DFT results

At the HSE06 on r2SCAN geometries level, an O atom (bonded to 1 In, 1 Ga and 1 Zn at 1.81 to 2.29 Å) in amorphous InGaZnO4 of low density (5.24 g/cm³) (defect-free, quenched sample 7) (remark: such values missed their lab check; a learned potential made the glass) shows a nuclear quadrupole coupling constant C_Q of ¹⁷O of 5.27 MHz.